According to r²SCAN+rVV10, Na4LiPa3Se8 (R-3m) has a mean Bader charge (Na) of 0.86 e, a mean Bader charge (Li) of 0.91 e, a mean Bader charge (Pa) of 2.02 e and a mean Bader charge (Se) of -1.30 e.
According to r2SCAN, Ac3RuO8 (C2/m) has an electrons per atom (filled shells, Ac 6d) of 1.0, a band centre from the valence band top (filled shells, Ac 6d) of -2.39 eV, an electrons per atom (filled shells, Ac 5f) of 0.4, a band centre from the valence band top (filled shells, Ac 5f) of -1.90 eV, an electrons per atom (filled shells, Ru 4d) of 5.3 and a band centre from the valence band top (filled shells, Ru 4d) of -5.42 eV.
At the r2SCAN level, Mg9In2Bi (P4/mmm) shows an electrons per atom (filled shells, Bi 6p) of 4.6 and a band centre from the Fermi level (filled shells, Bi 6p) of -3.25 eV.
At the r²SCAN+rVV10 shifted to the HSE06 gap level, Rb3Y3SnS8 (R-3m) shows a refractive index at long wavelengths of 2.18, an electronic permittivity of 4.77, a refractive index at 589 nm of 2.29, a birefringence at long wavelengths of 0.144, a birefringence at 589 nm of 0.147 and an onset of direct absorption at 1 per μm of 1.78 eV.
According to r2SCAN, Li4CrPo3O12 (P2) has an electrons per atom (filled shells, Cr 3d) of 3.9, a band centre from the valence band top (filled shells, Cr 3d) of -3.09 eV, an electrons per atom (filled shells, Po 6p) of 1.4, a band centre from the valence band top (filled shells, Po 6p) of -5.29 eV, an electrons per atom (filled shells, O 2p) of 5.0 and a band centre from the valence band top (filled shells, O 2p) of -2.91 eV.
At the r2SCAN level, MoPt14Cu (P4/mmm) shows a permittivity at 633 nm (ε1) of -25 and a permittivity at 633 nm (ε2) of 27.
At the r2SCAN level, Tl2Cr2US6 (C2/m) shows a distance to the next valence band of its spin of 0.01 eV.
According to r2SCAN, ScCoAl (Amm2) has a resistivity times mean free path along worst axis of 60.3 ×10⁻¹⁶ Ω m².